{"compound": "GeO₂ (germania)", "space_group": "C2/m, #12", "method": "HSE06", "mean distance d_avg of the 4 nearest atoms from the Ge site [Å]": 1.734}